Simulation summary

PBEsol predicts that a Mo interstitial (Moᵢ) in tetragonal Mo₅Si₃ (I4/mcm, No. 140) (remark: the same calculation in r2SCAN missed its lab check on diffusion in compounds; its lowest form is Mo on Si's site plus Si interstitial) has a migration barrier (in the basal plane) of 1.24 eV, an activation energy of diffusion, formation plus migration (in the basal plane, stoichiometric crystal at 300 °C) of 6.83 eV, a saddle-point energy relative to the unreconstructed defect (in the basal plane) of 0.64 eV, a migration barrier (along c) of 1.43 eV, an activation energy of diffusion, formation plus migration (along c, stoichiometric crystal at 300 °C) of 7.02 eV and a migration barrier counted from the lowest metastable state on its path (along c) of 0.83 eV.
rev-vdW-DF2 gives solid Ru(C5H4Me)(CO)2I (molecular crystal, space group P-1, 2 formula units per primitive cell) (remark: this method missed its lab check on differences between like compounds; probably too high, as the crystal has no thermal expansion or disorder) a sublimation entropy at 298 K and 1 bar of 209 J/(mol K).
ωB97M-V/C-PCM//B3LYP-D4 predicts that the aqueous cleavage of the Si-N bond of Si(NH2)2(OH)-NHSiH3 (a cluster model of silicon nitride) by water (helped by H2SO4) (3 further explicit waters, etchant at 1 mol/L, its parts already together, associative path) (remark: this method missed its lab check; probably overstates the barrier, as another protonated group would leave first; ωB97M-V's Si-N barriers are far below those from measured etch rates) has a Gibbs energy barrier at 25 °C (largest rise from the reactants or any minimum reached first) of 45.2 kJ/mol and a log10 of the Eyring rate per bond in s⁻¹ (25 °C, 1 mol/L of preassociated etchant) of 4.9.
B2GP-PLYP-D3(BJ)//ωB97X-D3(BJ) predicts that the gas-phase dissociative ionization e⁻ + GaCl2(OH2) → GaCl(OH2) + Cl⁺ + 2 e⁻ (remark: not checked against measurements) has a thermochemical threshold energy at 0 K of 15.18 eV.
B2GP-PLYP-D3(BJ)//ωB97X-D3(BJ) gives the dissociation of ZrCl(NH₂) into Zr(NH₂) and Cl in the gas phase (remark: not checked against measurements; a ground state's spin is unsure; spin-contaminated) a bond dissociation energy at 0 K of 5.23 eV.
r2SCAN+rVV10 predicts that a polar Pca2_1 ZrO₂(001) slab between two RhAl(110) electrodes held at the same potential (8 cation planes thick, CsCl-type RhAl strained to fit the film, abrupt single-domain model, polarization counted from cubic fluorite) (remark: not checked against measurements) has an out-of-plane polarization in the film's middle as a share of the bulk's of 111 %.
PBEsol gives the interstitially O-doped 31° (5̄ 3̄ 4)/(3̄ 2 1) asymmetric GB in theta-phase CuAl₂ (site ranked 3 of 88 from the most stable by a learned potential, 0.91 solute atoms per nm²) (remark: not checked against measurements) a segregation energy from its most stable site in bulk CuAl2 (negative if bound) of 0.04 eV.
r2SCAN ΔSCF on r2SCAN+rVV10 geometries predicts that a C atom (in C5H7O2; bonded to O and 2 C, and to Ru of the surface) of the adsorbed product of the step Cu(acac)2 → Cu(acac)* + acac* on pristine Ru(0001) (coverage 0.99 per nm²) (remark: not checked against measurements; the product may have lower forms) has a core-level C 1s binding-energy shift (relative to C bonded to 4 H in gaseous CH4, after adding the adsorbate-free surface's work function) of 0.16 eV, an initial-state part of the C 1s shift (relative to C bonded to 4 H in gaseous CH4, after adding the adsorbate-free surface's work function) of 4.60 eV and a final-state (screening) part of the C 1s shift (relative to C bonded to 4 H in gaseous CH4, after adding the adsorbate-free surface's work function) of -4.44 eV.